DFT results

crystal	symmetry	case	functional	result
bixbyite In2O3	Ia-3	vacancy of In, charge 0, spin 1/2, on the In site with 6 O at a mean 2.19 Å, about C2 symmetry, nucleus: In with 6 O at 2.07 to 2.28 Å, 4.43 Å from the atom with the most spin, mean of 2 alike	r2SCAN on HSE06 geometries	CQ(¹¹⁵In) 163 MHz; Voronoi spin population of the atom 0.000 electrons
InGaZnO4	P2/m	N on O's site next to Zn on Ga's site, Ga and Zn ordered in rows, charge +3, spin 1/2, on the O site with 1 Ga and 3 In at a mean 2.15 Å, about C1 symmetry, nucleus: In with 6 O at 2.12 to 2.32 Å, 3.07 Å from the atom with the most spin	HSE	CQ(¹¹⁵In) 185 MHz; asymmetry parameter η 0.53; Voronoi spin population of the atom 0.003 electrons; integrated s spin density inside the atomic PAW sphere 0.002 electrons; local p-channel spin population (PAW-sphere projection) 0.001 electrons; d-orbital spin population in the atom's PAW sphere 0.001 electrons